DFT results

Calculations on the reaction Ir(acac)(CO)2* + O* → Ir(CH3C(O)CC(CH3)O)(CO)2* + OH* on Ir(111) precovered with 7.4 O per nm² (1.61 nm² cell, acac: acetylacetonate) with optB88-vdW//rev-vdW-DF2 (remark: the same calculation in rev-vdW-DF2 missed its lab check on clean surfaces' barriers; the barrier may be far too high, as the path may not begin at the reactant's lowest pose) yield an activation energy relative to the separately adsorbed reactants of 2.18 eV.

With r2SCAN, we obtain for a Ga atom (bonded to 5 O; 2.42 Å from the defect) at interstitial H (charge -1; as a hydroxyl; nearest metals Ga at 2.4 Å, Ga at 2.6 Å, Ga at 2.7 Å, Zn at 3.0 Å and Ga at 3.2 Å) in amorphous GaZnO_x (Ga/Zn = 5/1) (remark: such values missed their lab check; a learned potential made the glass; metals trap two of the electrons) a NQCC C_Q for Ga-71 of -21.0 MHz and a quadrupolar asymmetry of 0.30.